With r2SCAN+rVV10, we obtain for K2Cd2TeSe2 (space group C2/m) an electron effective mass at 18° from the normal to the bc plane of 0.17 m_0, a b-axis electron effective mass of 0.24 m_0 and an electron effective mass in a direction tilted 18 degrees from the c axis of 0.33 m_0.
Calculations on Re2P5 (space group #2) with r²SCAN yield a modulus of elasticity in shear of 125 GPa, a Young's modulus (Y) of 302 GPa, a Poisson's ratio ν of 0.21, a density of 7.98 g/cm^3, a modulus of hydrostatic compression of 174 GPa and a universal anisotropy index A^U of 0.25.
Calculations on Sc5PS4 (space group Immm) with r²SCAN yield a modulus of elasticity in shear of 63.1 GPa, a Young's modulus (Y) of 158 GPa, a Poisson's ratio ν of 0.25, a density of 3.56 g/cm^3, a modulus of hydrostatic compression of 105 GPa and a universal anisotropy index A^U of 0.95.
With r²SCAN, we obtain for RuNiMgSi (space group #216) a plasma frequency of 4.76 eV, a root mean square (RMS) electron velocity on the Fermi surface of 5.07 ×10⁵ m/s and a ρ·λ of 13.3 ×10⁻¹⁶ Ω m².